Computed values

Al3 B1 N2 P2 (P3m1, no. 156) / r²SCAN+SOC / calculated bandgap energy 0.00 eV
Ru4GeSi3 (R3), at 2 GPa / r²SCAN / calculated bandgap energy 0.24 eV